DFT results

- (110)-oriented TaW2Mo2 surface (I4/mmm, no. 139), 6.8 Å thick film: SevenNet-0 (machine-learned potential) surface energy σ 3.0 J m-2
- (110)-oriented Pb2Sn4Se3Te3 surface (P2/m, no. 10), 7.6 Å thick film: DFT (PBEsol) surface energy σ 0.4 J m-2
- Ta2O5 (Cmmm), (010) surface, 19.7 Å film: BLYP surface energy σ 0.5 J m-2
- (110)-oriented niobium dioxide surface (I4_1/a, no. 88), 6.9 Å thick film: DFT (PBE) surface energy σ 0.8 J m-2
- (11-20)-oriented KTiS2 surface (R-3m, no. 166), 3.7 Å thick film: DFT (PBEsol) (remark: doubtful: it includes the strain energy of another functional's geometry) surface energy σ 0.3 J m-2
- (110)-oriented zincblende aluminum phosphide surface (F-43m, no. 216), 9.7 Å thick film: RPBE+D3 surface energy σ 1.1 J m-2
- rock-salt ScP (Fm-3m), (001) surface, 8.0 Å film: DFT (PBE) surface energy σ 0.8 J m-2
- (100)-oriented D022 tantalum trialuminide surface, 15.3 Å thick film: EAM (force field) surface energy σ 1.0 J m-2
- (001)-oriented α-cristobalite silica surface, 7.1 Å thick film: SevenNet-l3i5 (machine-learned potential) surface energy σ 1.9 J m-2; vs expt.: SiO2 (phase not stated): mean surface energy = 0.287 J/m² (surface free energy in vacuo)
- NiAs-type MgTe (P63/mmc), (10-10) surface, 7.2 Å film: DFT (PBE) (remark: doubtful: it includes the strain energy of another functional's geometry) surface energy σ 0.4 J m-2
- (101)-oriented L10 NiFe surface (P4/mmm, no. 123), 12.1 Å thick film: EAM (force field) surface energy σ 1.8 J m-2
- (001)-oriented copper surface (Fm-3m, no. 225), 19.6 Å thick film: r²SCAN+rVV10 surface energy σ 2.1 J m-2; vs expt.: Cu (Fm-3m): mean surface energy = 1.65 J/m² (solid-vapor)
- (11-20)-oriented InGa2Al2As5 surface (R3m, no. 160), 8.1 Å thick film: DFT (PBE) (remark: doubtful: it includes the strain energy of another functional's geometry) surface energy σ 0.5 J m-2
- (001)-oriented B1 titanium carbide surface, 4.3 Å thick film: DFT (LDA) (remark: doubtful: it includes the strain energy of another functional's geometry) surface energy σ 2.2 J m-2; vs expt.: TiC (Fm-3m): mean surface energy = 1.19 J/m² (polycrystal)
- (001)-oriented CaAg surface (Cmcm, no. 63), 4.7 Å thick film: WC (remark: doubtful: it includes the strain energy of another functional's geometry) surface energy σ 0.8 J m-2
- TiCrP (P-62m), (10-10) surface, 16.5 Å film: DFT (PBEsol) (remark: doubtful) surface energy σ 2.9 J m-2